{"compound": "Sr3In11", "space_group": "No. 12", "method": "DFT-r2SCAN", "near-Fermi-level density of states (DOS, window half-width ≈ 0.4 eV) [states/eV per atom]": 0.363}
{"compound": "Hf2ZrVSe8", "space_group": "No. 10", "system": "neutral Va(Hf) defect (site 2 of 2), 24-atom simulation cell, with respect to the elemental phases", "method": "r2SCAN+D3(BJ)", "remark": "doubtful: the run may have ended in a false, metastable or unconverged electronic or spin state", "formation energy [eV]": 7.88}